Formula, Space group, Case, Theory, Remark, Result
Al5W, P6322, "Co_W defect, 25% Co", HSE06, -, average DOS within approximately ±0.4 eV of the Fermi level 0.257 states/eV per atom
BaI4, P-1, -, r2SCAN+D3(BJ)-ATM, doubtful: it includes the strain energy of another functional's geometry, formation energy from the elements -1.52 eV atom⁻¹
CdK2Rb2P2, R-3m, -, GGA-PBEsol, -, cell volume per atom 37.1 Å^3/atom
AlPt2Ti2Sb, I-42d, -, HSE06, -, median optical excitation energy 3.612 eV